Computed values

| compound | case | method | remark | result |
|---|---|---|---|---|
| reaction Mo(CH2CHCH2)Cp(CO)2* + H* → MoCp(CO)2* + CH3CHCH2* on Mo(111) | - | harmonic transition-state theory on rev-vdW-DF2 | this method missed its lab check on barriers; the path may rise further; only an estimate, as no saddle converged | log10 of the forward rate constant in s⁻¹ (200 °C, per site at unit coverages) 4.2; log10 of the forward rate constant in s⁻¹ (300 °C, per site at unit coverages) 5.9; log10 of the forward rate constant in s⁻¹ (400 °C, per site at unit coverages) 7.1; log10 of the backward rate constant in s⁻¹ (300 °C, per site at unit coverages) -5.5 |
| the reaction SiI2OCH(CH2N(CH3)2)(CH3)* → dmap* + SiI2* on Ni/Si-terminated NiSi(111) | dmap: 1-dimethylamino-2-propoxide | harmonic transition-state theory on optB88-vdW//rev-vdW-DF2 | the same calculation in rev-vdW-DF2 missed its lab check on barriers | log10 of the forward rate constant in s⁻¹ (200 °C) 6.6; log10 of the forward rate constant in s⁻¹ (300 °C) 7.6; log10 of the forward rate constant in s⁻¹ (400 °C) 8.4 |
| the reaction Al(CH3)(Cp)* → Al(Cp)* + CH3* on Al/Rh-terminated RhAl(110) | - | harmonic transition-state theory on rev-vdW-DF2 | this method missed its lab check on barriers | log10 of the forward rate constant in s⁻¹ (200 °C) 1.0; log10 of the forward rate constant in s⁻¹ (300 °C) 3.3; log10 of the forward rate constant in s⁻¹ (400 °C) 4.9; log10 of the backward rate constant in s⁻¹ (300 °C, per site at unit coverages) 4.7 |
| reaction cyclo[C(CH3)(O)CHCHCHCH]* → (MeCp)* + O* on Ir(111) | - | harmonic transition-state theory on RPBE//rev-vdW-DF2 | - | log10 of the forward rate constant in s⁻¹ (200 °C) 2.6; log10 of the forward rate constant in s⁻¹ (300 °C) 4.4; log10 of the forward rate constant in s⁻¹ (400 °C) 5.8; log10 of the backward rate constant in s⁻¹ (300 °C, per site at unit coverages) 1.7 |
| the reaction Zn(C2H5)* → Zn* + C2H5* on Ru(0001) | - | harmonic transition-state theory on r2SCAN+rVV10//rev-vdW-DF2 | the same calculation in rev-vdW-DF2 missed its lab check on barriers | log10 of the forward rate constant in s⁻¹ (200 °C) 9.7; log10 of the forward rate constant in s⁻¹ (300 °C) 10.1; log10 of the forward rate constant in s⁻¹ (400 °C) 10.3; log10 of the backward rate constant in s⁻¹ (300 °C, per site at unit coverages) 6.9 |
| H loss from adsorbed Mo(NH)(OH) to give MoO(NH)* and H* on β-Mo2N(001) with Mo/N termination | - | harmonic transition-state theory on optB88-vdW//rev-vdW-DF2 | the same calculation in rev-vdW-DF2 missed its lab check on barriers | log10 of the forward rate constant in s⁻¹ (200 °C) 4.0; log10 of the forward rate constant in s⁻¹ (300 °C) 5.5; log10 of the forward rate constant in s⁻¹ (400 °C) 6.5; log10 of the backward rate constant in s⁻¹ (300 °C, per site at unit coverages) -0.6 |
| the reaction Rh(C2H4)2(acac)* + O* → Rh(C2H4)2* + CH3C(O)2CHC(CH3)O* on Rh(211) | acac: acetylacetonate | harmonic transition-state theory on r2SCAN+rVV10//rev-vdW-DF2 | the same calculation in rev-vdW-DF2 missed its lab check on barriers; only an estimate, as no saddle converged; the slab's lower magnetic state isn't used | log10 of the forward rate constant in s⁻¹ (200 °C, per site at unit coverages) 9.7; log10 of the forward rate constant in s⁻¹ (300 °C, per site at unit coverages) 10.4; log10 of the forward rate constant in s⁻¹ (400 °C, per site at unit coverages) 10.9 |
| reaction Ti(CH3)Cl3* + Al* → Ti(CH3)Cl2* + AlCl* on Al-terminated γ-TiAl(110) | - | harmonic transition-state theory on RPBE//rev-vdW-DF2 | - | log10 of the forward rate constant in s⁻¹ (200 °C, per site at unit coverages) 9.6; log10 of the forward rate constant in s⁻¹ (300 °C, per site at unit coverages) 10.1; log10 of the forward rate constant in s⁻¹ (400 °C, per site at unit coverages) 10.5 |
| HCN(a) → CH(a) + N(a) on the Al-terminated (110) face of Al3Ta | - | harmonic transition-state theory on RPBE//rev-vdW-DF2 | - | log10 of the forward rate constant in s⁻¹ (200 °C) 6.7; log10 of the forward rate constant in s⁻¹ (300 °C) 7.8; log10 of the forward rate constant in s⁻¹ (400 °C) 8.7; log10 of the backward rate constant in s⁻¹ (300 °C, per site at unit coverages) 4.2; log10 of the reaction probability per collision from the gas (300 °C) -4.5 |
| elementary step CH2CH* → CH2* + CH* on Si-terminated IrSi(011) (b < a < c setting) | - | harmonic transition-state theory on r2SCAN+rVV10//rev-vdW-DF2 | the same calculation in rev-vdW-DF2 missed its lab check on barriers | log10 of the forward rate constant in s⁻¹ (200 °C) -3.5; log10 of the forward rate constant in s⁻¹ (300 °C) -0.6; log10 of the forward rate constant in s⁻¹ (400 °C) 1.5; log10 of the backward rate constant in s⁻¹ (300 °C, per site at unit coverages) 6.2 |
| splitting of chemisorbed SiHN(CH3)2 into adsorbed SiN(CH3)2 and a hydrogen adatom on Si-terminated MoSi2(112) with the tetragonal structure | - | harmonic transition-state theory on r2SCAN+rVV10//rev-vdW-DF2 | the same calculation in rev-vdW-DF2 missed its lab check on barriers; the surface itself rearranges; a lower path, on which other bonds change too, may exist; the barrier may be too low, as DFT didn't follow the whole path | log10 of the forward rate constant in s⁻¹ (200 °C) 4.0; log10 of the forward rate constant in s⁻¹ (300 °C) 5.8; log10 of the forward rate constant in s⁻¹ (400 °C) 7.0 |
| NH3* + I* → NH2* + HI* on Si-terminated TaSi2(10-12) | - | harmonic transition-state theory on rev-vdW-DF2 | this method missed its lab check on barriers; the surface itself rearranges | log10 of the forward rate constant in s⁻¹ (200 °C, per site at unit coverages) -1.7; log10 of the forward rate constant in s⁻¹ (300 °C, per site at unit coverages) 0.9; log10 of the forward rate constant in s⁻¹ (400 °C, per site at unit coverages) 2.7 |